1. NaN5 (space group Amm2): a learned potential height above the crystal of the lowest other structure that a search finds, as a learned potential alone relaxes both -222 meV per atom
2. Nb6HgIn (space group Pm-3): a learned potential height above the crystal of the lowest other structure that a search finds, as a learned potential alone relaxes both -45 meV per atom